Simulation summary

w-aluminum nitride, complex formed by an aluminum vacancy and interstitial hydrogen, charge 0, spin 1, about Cs symmetry, nucleus: Al with 4 N at 1.87 to 1.89 Å, 1.87 Å from the atom with the most spin, mean of 2 alike, the lower in isotropic coupling's size of 2 such | DFT-HSE06 (remark: the isotropic part lacks core polarization) | isotropic hyperfine parameter a for ²⁷Al: -13.4 MHz | axial hyperfine coupling constant b of ²⁷Al with A∥ = a + 2b: 0.44 MHz
θ-Al2O3 (space group C2/m), vacancy of Al, charge +1, spin 1, on the Al site with 4 O at a mean 1.77 Å, about C1 symmetry, nucleus: Al with 6 O at 1.84 to 2.00 Å, 1.89 Å from the atom with the most spin, mean of 2 alike | r²SCAN on HSE06 geometries (remark: the state is in doubt; the isotropic part lacks core polarization) | isotropic hyperfine parameter a for ²⁷Al: -12.3 MHz | axial hyperfine coupling constant b of ²⁷Al with A∥ = a + 2b: 0.51 MHz